Calculated properties

crystal & symmetry & functional & remark & energy of mixing ΔE$_{mix}$ (reference states: Pb$_4$CdSe$_2$Te$_3$ and Pb$_4$CdS$_2$Te$_3$, both in space group Cm) [meV per atom] \\
\hline
CdPb4SeSTe3 & Cm, #8 & B1WC & doubtful: it includes the strain energy of another functional's geometry & 1.963 \\